baddeleyite (zirconium(IV) oxide), F dopant on an O site (F_O), charge 0, spin 1/2, on the O site with 3 Zr at a mean 2.09 Å, about C1 symmetry, nucleus: Zr with 7 O at 2.08 to 2.27 Å, 3.25 Å from the atom with the most spin; r2SCAN on HSE06 geometries (remark: hardly checked against measurements for such a metal; much of the isotropic part may be the PAW potential's error; the isotropic part is numerically unsure by about 3 MHz; the orbital term is left out, and may be large; the isotropic part lacks core polarization; in a test radical the isotropic part was over 25% off the all-electron value); isotropic ⁹¹Zr HFCC: 25.9 MHz